Crystal  Symmetry  System  Theory  Remark  Result
Hf<sub>3</sub>Ti<sub>2</sub>NbN<sub>6</sub>  Amm2  -  PBE  -  density of states within about 0.4 eV of the Fermi energy 0.353 states/eV per atom
Au3In5Sn3Sb  Amm2  -  LDA  -  density of states within about 0.4 eV of the Fermi energy 0.413 states/eV per atom
NbSiC<sub>2</sub>  Pm  biaxially strained by +3.6% in the (001) plane  r²SCAN  doubtful: the average over energy may be far from the value at the Fermi level itself, and can even change the other way  density of states within about 0.4 eV of the Fermi energy 0.300 states/eV per atom
Y<sub>5</sub>Si<sub>3</sub>C  P6<sub>3</sub>/mcm  +1.2% [1-100] uniaxial strain  r²SCAN  doubtful: the average over energy may be far from the value at the Fermi level itself, and can even change the other way  density of states within about 0.4 eV of the Fermi energy 0.502 states/eV per atom
Ta5CrC3Si3  Cm  -  PW91  -  density of states within about 0.4 eV of the Fermi energy 0.433 states/eV per atom
RbAgCuBr<sub>4</sub>  P4<sub>2</sub>/mmc  -  PBEsol  -  density of states within about 0.4 eV of the Fermi energy 0.197 states/eV per atom; ΔE vs. I-4m2 order 0.412 meV per atom
TiTa<sub>5</sub>Ir<sub>6</sub>  P2/m  at 12 gigapascals  r2SCAN+rVV10  -  density of states within about 0.4 eV of the Fermi energy 0.561 states/eV per atom
Co<sub>2</sub>ZnSn  P4/mmm  without spin polarization  PBE  -  density of states within about 0.4 eV of the Fermi energy 0.757 states/eV per atom; energy difference ΔE relative to the calculation started from ferromagnetic (FM) order 5.95 meV per Co atom
BaPbRu2O6  I-42m  -  PBE  -  density of states within about 0.4 eV of the Fermi energy 0.539 states/eV per atom; spin polarization near the Fermi level -13.27 %; maximum local spin moment 0.885 μB
Nb<sub>2</sub>CrCo<sub>3</sub>  P6<sub>3</sub>/mmc  -  rSCAN  -  density of states within about 0.4 eV of the Fermi energy 1.143 states/eV per atom
MoTe2  Pa-3  -  PBEsol  -  density of states within about 0.4 eV of the Fermi energy 0.682 states/eV per atom; spin polarization near the Fermi level -43.31 %; maximum local spin moment 1.620 μB
NbMo<sub>3</sub>Se<sub>8</sub>  Pmm2  -1.5% [001] uniaxial strain  PW91  -  density of states within about 0.4 eV of the Fermi energy 0.275 states/eV per atom
Ag<sub>5</sub>InBiO<sub>6</sub>  P312  -  LDA  -  density of states within about 0.4 eV of the Fermi energy 0.196 states/eV per atom
Ti<sub>2</sub>Pt<sub>2</sub>GeSi  Pmn2<sub>1</sub>  +0.5% [010] uniaxial strain  r²SCAN  doubtful: the average over energy may be far from the value at the Fermi level itself, and can even change the other way  density of states within about 0.4 eV of the Fermi energy 0.384 states/eV per atom
AlGaNSb  Pc  +0.5% [001] uniaxial strain  LAK  -  density of states within about 0.4 eV of the Fermi energy 0.070 states/eV per atom
Co<sub>6</sub>Pd  P-3m1  -  PBEsol  -  density of states within about 0.4 eV of the Fermi energy 0.960 states/eV per atom; spin polarization near the Fermi level -52.59 %; maximum local spin moment 1.719 μB
Pt<sub>3</sub>PdSi<sub>4</sub>  Pmc2<sub>1</sub>  -1% [100] uniaxial strain  PBE  -  density of states within about 0.4 eV of the Fermi energy 0.253 states/eV per atom
Ba<sub>3</sub>Sn<sub>2</sub>Te<sub>7</sub>  I4/mmm  at 2 gigapascals  r²SCAN  doubtful  density of states within about 0.4 eV of the Fermi energy 0.280 states/eV per atom
In<sub>2</sub>AsSb  P4mm  initial space group P4mm  r²SCAN  doubtful  density of states within about 0.4 eV of the Fermi energy 0.344 states/eV per atom
Zr<sub>2</sub>TiMoS<sub>8</sub>  P2/m  -2% [100] uniaxial strain  rev-vdW-DF2  -  density of states within about 0.4 eV of the Fermi energy 0.395 states/eV per atom; E<sub>strain</sub> 3.615 meV per atom; uniaxial stress σ (positive in tension) -2.801 GPa
NbCo<sub>2</sub>  P6<sub>3</sub>/mmc  -  WC  -  density of states within about 0.4 eV of the Fermi energy 1.491 states/eV per atom; spin polarization near the Fermi level -3.17 %; maximum local spin moment 0.282 μB
Sn  Pm-3m  -  PBE  -  density of states within about 0.4 eV of the Fermi energy 0.607 states/eV per atom; highest Gamma-point phonon wavenumber of the calculated cell 118.3 cm⁻¹
Pd<sub>2</sub>TeSe<sub>3</sub>  P2<sub>1</sub>  biaxially strained by +2.4% in the (010) plane  r²SCAN  -  density of states within about 0.4 eV of the Fermi energy 0.532 states/eV per atom
PbVGe<sub>2</sub>  P3m1  -  PBEsol  doubtful  density of states within about 0.4 eV of the Fermi energy 0.659 states/eV per atom; spin polarization near the Fermi level 25.60 %; maximum local spin moment 2.073 μB
GaAlNAs  P3m1  biaxially strained by +2% in the (0001) plane  PBE+D3(BJ)  -  density of states within about 0.4 eV of the Fermi energy 0.097 states/eV per atom
MgZn2-type Be<sub>2</sub>Cr  -  biaxially strained by -2.4% in the (10-10) plane  PBEsol  doubtful  density of states within about 0.4 eV of the Fermi energy 0.370 states/eV per atom
Nb<sub>2</sub>MoN<sub>3</sub>  P-6m2  under uniaxial strain of +3% in the [1-100] direction, other dimensions fixed  r²SCAN  -  density of states within about 0.4 eV of the Fermi energy 0.370 states/eV per atom; E<sub>strain</sub> 16.53 meV per atom; uniaxial stress σ (positive in tension) 16.23 GPa
Mo3ReS6Se2  Cm, #8  -  PBE+D3(BJ)  -  density of states within about 0.4 eV of the Fermi energy 0.232 states/eV per atom
lithiated spinel LiNiO<sub>2</sub>  -  -  PBE  -  density of states within about 0.4 eV of the Fermi energy 0.521 states/eV per atom; spin polarization near the Fermi level 96.51 %; maximum local spin moment 0.771 μB; ΔE vs. R-3m order 0.197 meV per atom
HfZr<sub>2</sub>NbO<sub>8</sub>  R-3m  at 2.5 gigapascals  PBEsol  doubtful  density of states within about 0.4 eV of the Fermi energy 0.317 states/eV per atom
rock-salt VO  Fm-3m  +3% biaxial strain in the (110) plane  r²SCAN  -  density of states within about 0.4 eV of the Fermi energy 0.226 states/eV per atom; maximum local spin moment 2.426 μB
Ru<sub>5</sub>Co<sub>3</sub>Al<sub>8</sub>  Pmmm  -  PBE  -  density of states within about 0.4 eV of the Fermi energy 0.597 states/eV per atom